Crystal & Space group & System & Theory & Remark & Result \\
\hline
rock salt titanium mononitride & Fm-3m, no. 225 & vanadium incorporated on the Ti sublattice, 1 out of 16 & DFT (PBE) & - & density of states within about 0.4 eV of the Fermi level 0.439 states/eV per atom \\
La2SbBi & R-3m, no. 166 & neutral La vacancy (VLa), supercell size: 28 atoms, reference: pure elements & DFT-LDA & doubtful: it includes the strain energy of another functional's geometry & formation energy 5.5 eV \\
δ′-niobium mononitride (10-10) & P63/mmc, no. 194 & thickness t = 12.8 Å & r2SCAN meta-GGA & - & density of states within about 0.2 eV of the Fermi level 0.345 states/eV per atom \\
Ca3NbO4 & Pm-3m & Na substituting for Ca, 1 in 12 & DFT (PBEsol) & - & density of states within about 0.4 eV of the Fermi level 0.379 states/eV per atom \\
MoAs2 & C2/m & - & r2SCAN meta-GGA & - & density of states within about 0.2 eV of the Fermi level 0.312 states/eV per atom \\
Sc5InAlN7 & Cm, no. 8 & neutral O in an interstitial position (O_i), supercell size: 28 atoms, reference: pure elements & DFT (PBEsol) & - & formation energy 0.0 eV \\
HfCo2Si (110) & P4/mmm, no. 123 & thickness t = 5.9 Å & DFT (PBE) & - & density of states within about 0.2 eV of the Fermi level 0.755 states/eV per atom \\
AlInGaPSb2 & P21 & neutral Sb-on-P antisite, 24-atom cell, from the pure elements & PET-OMAD-S (machine-learned potential) & - & formation energy 0.5 eV \\